Simulation summary

With WC, we obtain for Ba3 S1 Te2 in I4/mmm, tetragonal (remark: doubtful) an electron band mass of 0.39 m₀.
Calculations on YNbSe4 in I41/a with PBEsol yield an electron band mass of 1.06 m₀.
Calculations on K4 Se1 Te1 in P4/mmm, tetragonal with LDA (VWN) yield an electron band mass of 0.29 m₀.
Calculations on In1 N2 Sc1 in C2/m, monoclinic with LDA yield an electron band mass of 0.44 m₀.
With PBEsol, we obtain for Al1 F6 Li1 Tl2 in Fm-3m, cubic an electron band mass of 0.44 m₀.
With PBEsol, we obtain for YIn3GaN5 in R3m (remark: doubtful: the gap is so narrow that the bands may be inverted) an electron band mass of 0.07 m₀.
Calculations on Bi4 Mg1 O8 in P-1, triclinic with PBEsol yield an electron band mass of 0.60 m₀.
With r2SCAN, we obtain for In3Ga4PAs6 in Cm an electron band mass of 0.04 m₀.
With HISS, we obtain for Ba4 Ge1 S7 Se1 Sn1 in P1, triclinic (remark: doubtful) an electron band mass of 0.80 m₀.
With PBEsol, we obtain for AcLuSe3 in Cmcm an electron band mass of 0.46 m₀.
With r2SCAN, we obtain for Cd1 Hg2 S2 Te2 Zn1 in Cm, monoclinic (remark: doubtful: the gap is so narrow that the bands may be inverted) an electron band mass of 0.05 m₀.
Calculations on CaMg3C6 in Pm with r2SCAN yield an electron band mass of 0.58 m₀.
With r²SCAN+D4, we obtain for Ca6 S1 Se4 in C2, monoclinic (remark: doubtful) an electron band mass of 0.58 m₀.
With LDA, we obtain for H3 Nb1 Se6 Ta2 in Cm, monoclinic (remark: doubtful) an electron band mass of 0.56 m₀.
With r²SCAN+rVV10, we obtain for Ge1 S1 Sn1 Te1 in Pmn21, orthorhombic (remark: doubtful: two programs disagree under rVV10) an electron band mass of 0.43 m₀.
Calculations on Pb1 S4 Sr3 in Pm-3m, cubic with MVS yield an electron band mass of 0.20 m₀.
With TASK, we obtain for Ag2 Be1 Si1 Te4 in I-4, tetragonal an electron band mass of 0.34 m₀.
Calculations on I6 In1 Na2 Y1 in R3, rhombohedral with r2SCAN yield an electron band mass of 1.04 m₀.
Calculations on S1 Te7 Zn8 in P3m1, trigonal with PBEsol yield an electron band mass of 0.11 m₀.
With PBEsol, we obtain for RbK4AuSb2 in R-3m an electron band mass of 0.20 m₀.
With PBEsol, we obtain for Be2 Na1 P2 Rb1 in P4mm, tetragonal an electron band mass of 0.24 m₀.
Calculations on Ge5 S4 Te1 in C2/m, monoclinic with HSE06 yield an electron band mass of 0.12 m₀.
With PBEsol+D3, we obtain for Ba3 Mg1 O4 in P63/mmc, hexagonal an electron band mass of 0.24 m₀.
Calculations on Hg1 Se2 Te4 Zn5 in P3m1, trigonal with MVS yield an electron band mass of 0.19 m₀.
With rMGGAC, we obtain for Ba3SiO in Imma an electron band mass of 0.24 m₀.
Calculations on Ba2 O1 Po1 in P4/nmm, tetragonal with LDA yield an electron band mass of 0.28 m₀.
Calculations on Ge2MgSe2Te in Immm with HSE06 (remark: doubtful) yield an electron band mass of 0.23 m₀.
With PBEsol+D4, we obtain for B2NP in P-4m2 (remark: doubtful) an electron band mass of 0.30 m₀.
With M11-L, we obtain for Cd1 Li1 Rb1 S2 in I-4m2, tetragonal an electron band mass of 0.28 m₀.
Calculations on CaHfSiO5 in C2/c with optB86b-vdW+U yield an electron band mass of 0.72 m₀.
With LDA, we obtain for Ge6 S1 Se4 Te1 in P3m1, trigonal (remark: doubtful: the gap is so narrow that the bands may be inverted) an electron band mass of 0.13 m₀.
With PBEsol, we obtain for La1 S1 Se1 in Cm, monoclinic an electron band mass of 0.55 m₀.